Crystal, Space group, Method, Density of electronic states g(E) within roughly 0.4 eV on either side of the Fermi level [states/eV per atom]
TiTa2Ge3Si3, "C2, No. 5", r2SCAN, 0.266
Ru2ZnAl3, "P4/mmm, No. 123", r2SCAN+SOC, 0.271